Simulation summary

Al$_2$La$_9$SrN$_8$ in P4mm
functional: DFT-r2SCAN
cell volume per atom: 20.5 Å³/atom

potassium metatitanate in Cmce
functional: DFT-r2SCAN
cell volume per atom: 17.9 Å³/atom

AlZn$_2$Ta in P4/mmm
functional: DFT-r2SCAN
cell volume per atom: 14.9 Å³/atom

MoAlGa$_6$In$_8$F$_{32}$ in P2/m
functional: DFT-r2SCAN
cell volume per atom: 15.9 Å³/atom

InGa6TcSi8O28 in P1
functional: DFT-r2SCAN
cell volume per atom: 11.2 Å³/atom

KC$_5$ in Pmmm
functional: DFT-r2SCAN
cell volume per atom: 12.0 Å³/atom

Fe$_5$Cs$_4$Ge$_4$Si$_3$O$_{24}$ in P$\bar{1}$
functional: r2SCAN+U
cell volume per atom: 17.4 Å³/atom

NiMgP$_2$S$_6$ in P2$_1$
functional: r2SCAN+rVV10
cell volume per atom: 19.6 Å³/atom

NH4Cd2ClF4 in Pmmn
functional: DFT-r2SCAN
cell volume per atom: 11.6 Å³/atom

KNa11BiNb3O16 in Cm
functional: DFT-r2SCAN
cell volume per atom: 12.8 Å³/atom

Ca$_2$SrO$_3$ in C2/m
functional: DFT-r2SCAN
cell volume per atom: 14.9 Å³/atom

In$_8$As$_6$Te$_3$ in P31m
functional: r2SCAN+rVV10
cell volume per atom: 30.3 Å³/atom

InCdNaI$_2$Br$_2$ in Pnma
functional: DFT-r2SCAN
cell volume per atom: 33.9 Å³/atom

Pt$_3$Hf$_3$Sb$_4$ in I$\bar{4}$3d
functional: DFT-r2SCAN
cell volume per atom: 20.8 Å³/atom

ordered Cs$_{0.5}$Na$_{0.5}$Sn$_{0.25}$Si$_{2.75}$As$_{2.5}$P$_{0.5}$ in Pm
functional: DFT-r2SCAN
cell volume per atom: 27.9 Å³/atom

In$_6$IrRh in Cmmm
functional: DFT-r2SCAN
cell volume per atom: 22.3 Å³/atom

Al$_2$NiCo$_3$Si$_4$ in P3m1
functional: DFT-r2SCAN
cell volume per atom: 12.1 Å³/atom

Al$_3$In$_2$Zn$_2$SbN$_8$ in P1
functional: r2SCAN+rVV10
cell volume per atom: 12.4 Å³/atom

Sc$_7$SiS$_5$ in Cmcm
functional: DFT-r2SCAN
cell volume per atom: 18.5 Å³/atom

GdIn7Se20 in P21, No. 4
functional: r2SCAN+rVV10
cell volume per atom: 28.6 Å³/atom

Hg3Al6Ge2SiAs12 in I222
functional: r2SCAN+rVV10
cell volume per atom: 23.5 Å³/atom

SnSr$_4$NaSe$_2$S$_2$ in Pmmn
functional: DFT-r2SCAN
cell volume per atom: 29.6 Å³/atom

Au2In3Sn in Pn-3m
functional: DFT-r2SCAN
cell volume per atom: 24.0 Å³/atom

Zr$_4$BN in P4$_1$22
functional: DFT-r2SCAN
cell volume per atom: 17.6 Å³/atom

AgCsI$_2$ in Cmcm
functional: r2SCAN+rVV10
cell volume per atom: 40.8 Å³/atom

Y$_2$KPS$_2$ in P$\bar{3}$m1
functional: r2SCANh
cell volume per atom: 24.9 Å³/atom

Hf$_2$CdCaO$_6$ in R3
functional: DFT-r2SCAN
cell volume per atom: 12.9 Å³/atom

Sc$_3$Cs$_2$O$_2$N$_2$ in P2$_1$/m
functional: r2SCAN+rVV10
cell volume per atom: 29.8 Å³/atom

BeZn2 in P4/mmm
functional: DFT-r2SCAN
cell volume per atom: 13.6 Å³/atom

V9Hg2B16 in Immm
functional: DFT-r2SCAN
cell volume per atom: 9.0 Å³/atom

CdSrLiAsS in P$\bar{3}$m1
functional: r2SCAN+rVV10
cell volume per atom: 23.1 Å³/atom

CsRuIrSi2 in I-4m2
functional: DFT-r2SCAN
cell volume per atom: 24.6 Å³/atom